DFT results

isolated slab with 6 metal-atom layers built from bulk P42/nmc Hf0.5Zr0.5O2 in the (110) orientation, indexed on a 3.6 × 3.6 × 5.2 Å cell, Hf and Zr in alternate planes, with 1 × (O added as a peroxide) on each face per 26 Å² cell by one-shot HSE06 on r2SCAN+rVV10 orbitals and geometries (remark: not checked against measurements; it may have no barrier to the lower form; only metastable) => surface energy per unit area (mean of both faces, relative to the crystal and free O2 at 0 K) 1.83 J m⁻², energy above the monoclinic bulk (space group P21/c), with O2 referenced to the free molecule at 0 K 624.8 meV per cation, surface peroxide formation energy E_f per extra O atom (bare slab reference, O2 reservoir, negative if favorable) 0.026 eV, ionisation energy minus that of the adsorbate-free film (taken from the bulk valence band edge, mean of both sides) -0.20 eV
freestanding polar orthorhombic (Pmn2_1) HfO2 (110) slab with 3 cation layers, indexed on a 3.4 × 5.1 × 3.8 Å cell, bare by r2SCAN on r2SCAN+rVV10 geometries (remark: not checked against measurements) => surface energy per unit area (mean of both faces) 1.41 J m⁻², energy with respect to the bulk monoclinic (P21/c) phase 811.1 meV per cation, polymorph energy of the bulk from which the slab was cut, measured from the monoclinic (P21/c) bulk 125.0 meV per cation, abs. face-to-face vacuum-level offset 0.00 eV
free-standing (011) slab of polar orthorhombic (Pca21) ZrO2 with 8 cation layers, polar axis c, with 1 × (Cl⁻ added on the positive face and H⁺ added on the negative face) per 38 Å² cell by r2SCAN+rVV10 (remark: not checked against measurements) => surface energy per unit area (mean of both faces, relative to the crystal and free HCl at 0 K) 1.25 J m⁻², energy above the monoclinic bulk (space group P21/c), with HCl referenced to the free molecule at 0 K 403.1 meV per cation, polymorph energy of the bulk from which the slab was cut, measured from the monoclinic (P21/c) bulk 34.8 meV per cation